First-principles data

At the hybrid DFT (HSE06) level, the O4ScTa (100) surface [Pmn2_1] (7.8 Å film) shows an IP of 8.44 eV. According to PBEsol+D3(BJ), the CdTe (100) surface [Pnma] (14.1 Å film) has an IP of 5.67 eV. Experiment gives CdTe (F-43m) an ionisation energy of 5.78 eV. According to DFT (LDA), a 2D sheet of ordered HfS0.5Se1.5 [P2/m] (1 layer) has an IP of 5.88 eV. According to HSE12+SOC, the ordered In0.5Ga0.5As0.5Sb0.5 (110) surface [P222_1] (8.6 Å film) has an IP of 5.16 eV. According to DFT (r2SCAN), the (100) surface of Cd4ZnS5 [Imm2] (6.1 Å film) has an IP of 6.13 eV. According to HISS, the O6Ru2Sr (10-11) surface [P6_3/mcm] (4.1 Å film) has an IP of 6.60 eV. According to HSE06+D3(BJ), a sheet of CuSe2Cl [P21/c] (5 layers) has an IP of 6.39 eV. According to DFT-PBEsol, the As2O6Ra (10-11) surface [P-31m] (10.4 Å film) (remark: doubtful: the cell isn't fully relaxed) has an IP of 6.68 eV. According to vdW-DF, a 2D sheet of Pd3S8V2 [P-3m1] (3 layers) has an IP of 6.72 eV. At the HSE06+D3 level, a 2D sheet of Se6Sn2Zr [R-3] (1 layer) shows an IP of 6.73 eV. At the optPBE-vdW level, the AlAuS2 (110) surface [P2/c] (12.6 Å film) shows an IP of 6.14 eV. At the PBEsol+D3 level, the Cd2MgS2Te (11-20) surface [P3m1] (6.4 Å film) shows an IP of 5.46 eV. At the r2SCAN+D3(BJ) level, the (100) surface of CsRbBr2F2 [I4mm] (8.3 Å film) shows an IP of 4.72 eV. According to DFT (r2SCAN), a sheet of In3GaTeSe3 (remark: doubtful) has an IP of 6.13 eV. According to DFT (LDA), a 2D sheet of β-ITe (1 layer) has an IP of 5.64 eV. At the r2SCAN-L level, the Cd2SeTe2Zn (010) surface [Cm] (8.8 Å film) shows an IP of 5.53 eV. At the rev-vdW-DF2 level, the (010) surface of YSeO3F [P21/m] (10.5 Å film) shows an IP of 6.78 eV. At the HISS level, the ordered Hg0.5Zn0.5S (010) surface [Pna2_1] (15.9 Å film) shows an IP of 6.77 eV. At the r2SCAN+D3(BJ) level, a 2D sheet of CaMgP2Se6 [R3] (1 layer) shows an IP of 6.49 eV. At the HISS level, the Fr2H2Pt (100) surface [I4/mmm] (8.8 Å film) shows an IP of 2.43 eV. According to HISS, the (10-10) surface of AlSiO3 [P-31m] (4.1 Å film) has an IP of 6.94 eV. At the r2SCAN+D3(BJ) level, a 2D sheet of Bi4Sb2Se4Te5 [Cm] (1 layer) (remark: doubtful) shows an IP of 5.43 eV. At the DFT (LDA) level, the F6SrTi (11-20) surface [R-3m] (7.2 Å film) shows an IP of 9.57 eV. According to r2SCAN+rVV10, the AcClS (110) surface [F-43m] (7.4 Å film) has an IP of 4.92 eV.